First-principles data

aqueous [Zr(C2H5O2)(OH)(H2O)5]²⁺, distorted capped octahedral, singlet, ligand bound by 1 alcohol O, protonated at alcohol O; ligand, in any protonation state: ethylene glycol
functional: ωB97M-V/SMD//B3LYP-D4 with no outer waters
Wiberg bond order from Zr to the ligand's alcohol O: 1.03
Wiberg bond index (WBI) between Zr and the hydroxo ligand: 0.90
minimum Zr–water Wiberg bond order: 0.26
maximum Zr–OH₂ Wiberg bond index: 0.36